* P42/nmc-phase HfO2 whose cation sites are 6.25% La and whose O sites are 1.56% vacant, the vacancies compensating the dopant, film constrained in plane to the (111) net of the polar phase, biaxially strained by +1%, own lowest-energy orientation, alloy modeled by one Hf30La2O63 SQS: r2SCAN+rVV10 (remark: the tetragonal cell is distorted, and is tetragonal only on average) volume per cation site 33.99 Å³, average biaxial film stress σf (compressive negative) 1.6 GPa
* wurtzite AlN with In on 8.33% of the cation sites, stress-free, one quasi-random Al44In4N48 cell, lowest unconstrained path found for polarization reversal in 48 formula units: r2SCAN+rVV10 volume per cation site at the transition state 21.93 Å³, c/a ratio at the saddle point 1.622, theoretical E_gap (at the transition state) 3.7 eV